Calculated properties

Task: estimate the DFT (r2SCAN) result for the (112̄1) surface plane of hexagonal V₄CP₂ [P6̄2m].
Answer: surface formation energy 2.1 J m-2

Q: What does DFT (r2SCAN) give for Co3Cu5 [P4/nmm]?
A: The ρ is 9.15 g cm⁻³, the formation energy ΔEcp relative to the most competing phases is 24 meV per atom, the cohesive energy of the solid is 4.18 eV per atom and the DOS at EF is 0.45 per eV per atom.